Computed values

1. initially bare MgO(100), after adsorbing 2.8 HCl per nm², 1.41 nm² cell: r2SCAN+rVV10 (remark: a rebuilt layer, which a real surface needn't reach; from a provisional projection) mean ICOHP per Cl–Mg bond, added Cl with 2 Mg neighbours -1.40 eV, ICOBI bond index of the Cl–Mg bonds, averaged over added Cl with Mg coordination number 2 0.18